First-principles data

Boltzmann equation in r2SCAN+U+rVV10 predicts that Cl6HfV (#163) (remark: without scattering by spins) has a lattice thermal conductivity κl along the lowest-conductivity direction at 300 K, calculated using r²SCAN+U with a dispersion correction of 0.75 W/mK, a ratio of maximum to minimum directional lattice thermal conductivity at 300 K from r2SCAN+U with van der Waals corrections of 4.09 and a directionally averaged lattice thermal conductivity κ_lat at 300 K from r2SCAN+U with van der Waals corrections of 2.29 W/mK.

r2SCAN+rVV10 predicts that P5Y6 (#12) has a computed energy band gap of 0.0 eV.